Crystal & Case & Functional & Remark & Log10 of the reverse rate constant in s⁻¹ (250 °C) \\
\hline
amorphous WO3 with 4.1 OH per nm² (a model of tungsten's native oxide) & reaction OH* + Hacac → acac* + H2O (Hacac = acetylacetone (enol)), 1.46 nm² cell, gas at 10 Pa & transition-state theory on optB88-vdW//r²SCAN+rVV10 & r2SCAN+rVV10 missed its lab check on sticking probabilities; one patch of a glass that a learned potential made; other bonds change too; with estimated vibrations & 10.1 \\